| Compound | Space group | System | Method | Remark | Result |
|---|---|---|---|---|---|
| LaRh<sub>2</sub>B<sub>2</sub>N | I4/mmm | (100) facet, d<sub>slab</sub> = 3.9 Å | MS0 | doubtful: the gap is so narrow that the bands may be crossed or inverted | calculated electronic band gap 0.12 eV |
| Ag<sub>6</sub>ZnSn<sub>2</sub> | Immm | neutral silver vacancy defect (10-fold site), cell size N<sub>atoms</sub> = 27 | PBEsol | - | density of electronic states g(E) within roughly 0.4 eV on either side of the Fermi level 0.349 states/eV per atom |
| ZrFe4Si2 | P42/mnm | (001) surface, 5.5 Å film | PBEsol+DMFT | - | largest paramagnetic-state d-shell local moment at long times 2.002 Bohr magnetons; maximum instantaneous local moment of a d shell 2.451 Bohr magnetons |
| ScZrZn<sub>2</sub> | P4/mmm | (110) facet, d<sub>slab</sub> = 4.6 Å | HSEsol+SOC | doubtful: it includes the strain energy of another functional's geometry | surface energy 1.79 J/m² |
| yavapaiite-type BaHfP<sub>2</sub>O<sub>8</sub> | - | phosphorus-site germanium, substitution level 1/6 | PBEsol | - | total spin magnetic moment of the cell 1 Bohr magnetons; maximum atom-resolved spin moment 0.457 Bohr magnetons |
| Ag<sub>7</sub>Cu<sub>3</sub> | Amm2 | (010) facet, d<sub>slab</sub> = 6.0 Å | PBEsol | - | vacuum work function 4.48 eV |
| Mg5Pd6Sn | P2/m | - | r2SCAN | - | cell parameter a 4.523 Å; b 6.307 Å; c 7.027 Å |
| SrCaZnAs<sub>2</sub> | Cmc2<sub>1</sub> | - | r2SCAN | - | atomic volume 25.1 Å^3/atom |
| NiPdAu<sub>4</sub>Sn<sub>8</sub> | C2/m | - | r2SCAN | - | mass density 10.01 g/cm^3; average nearest-neighbour interatomic distance 2.706 Å; cell parameter a 18.81 Å; b 4.388 Å; c 7.701 Å; angle β between the conventional lattice vectors a and c 96.73 degrees |
| Co<sub>2</sub>Pt<sub>3</sub>Ni | P-3m1 | (0001) facet, d<sub>slab</sub> = 12.9 Å | r²SCAN+rVV10 | doubtful | spin polarisation near the Fermi level -60.35 % |
| HgGeSb2 | I-42d | (110) surface, 11.2 Å film | r2SCAN | - | average nearest-neighbour interatomic distance 2.672 Å; extent of the slab's atomic coordinates along the surface normal 10.10 Å; minimum atomic pair distance r<sub>min</sub> 2.567 Å |
| ordered CdGeAs<sub>0.5</sub>P<sub>1.5</sub> | C2 | - | PBEsol | - | hole conductivity effective mass (directional harmonic mean) 0.103 m_0; 50th-percentile optical transition energy 3.266 eV; ΔH<sub>mix</sub> relative to CdGeP<sub>2</sub> (I-42d) and CdGeAs<sub>2</sub> (I-42d) 2.859 meV/atom |
| Cs2PdI2Br4 | I4/mmm | Br-site Te, 1-in-16 replacement | r²SCAN+rVV10 | doubtful | ΔE<sub>sub</sub> 1.70 eV |
| TiMnCoSn | F-43m | - | r²SCAN+rVV10 | - | calculated electronic band gap 0.17 eV |
| HfTi<sub>2</sub>SiC<sub>4</sub> | P3m1 | - | PBEsol | - | lowest q = 0 optical phonon frequency ν<sub>opt</sub> (minus sign if imaginary) 73.58 1/cm |
| SnGeS2Se2 | C2/m | - | LDA | - | calculated electronic band gap 0.18 eV |
| MoN | P6<sub>3</sub>/mmc | nitrogen-site fluorine, substitution level 1/16 | r2SCAN | - | density of electronic states g(E) within roughly 0.4 eV on either side of the Fermi level 0.438 states/eV per atom |
| Mg4IrRhSn2 | P-6m2 | neutral Rh-on-Mg antisite (next to 1 Ir, 4 Mg, 3 Rh and 3 Sn), 32-atom cell | HSE06 | - | density of electronic states g(E) within roughly 0.4 eV on either side of the Fermi level 0.349 states/eV per atom |
| Fe2CoPd3 | P4/mmm | (110) surface, 5.6 Å film | r2SCAN | - | average nearest-neighbour interatomic distance 2.594 Å; extent of the slab's atomic coordinates along the surface normal 3.899 Å; minimum atomic pair distance r<sub>min</sub> 2.545 Å |
| Li2YBiTe4 | P2/m | neutral Li-on-Te antisite (next to 2 Bi, 3 Li and 1 Y), 32-atom cell, from the pure elements | r2SCAN | - | defect formation energy 1.57 eV |
| SrMg2PtIn | I4mm | (100) surface, 6.6 Å film | r²SCAN+SOC | - | density of electronic states g(E) within roughly 0.2 eV on either side of the Fermi level 0.559 states/eV per atom |
| ordered Cs<sub>0.5</sub>Rb<sub>1.5</sub>ZnSn | Pm | zinc-site lithium, substitution level 1/8 | PBEsol | doubtful: the moment doesn't fit the electron count, so bands are partly filled on this k-mesh | total spin magnetic moment of the cell 0.530 Bohr magnetons; maximum atom-resolved spin moment 0.057 Bohr magnetons |
| PdIn<sub>2</sub> | I4/mcm | - | PBEsol | - | density of electronic states g(E) within roughly 0.4 eV on either side of the Fermi level 0.393 states/eV per atom |
| PdAu<sub>3</sub>Sn<sub>6</sub> | P2<sub>1</sub>/c | - | MACE-MPA-0 (machine-learned potential) | without LO-TO splitting | highest optical phonon frequency at Γ 161 1/cm |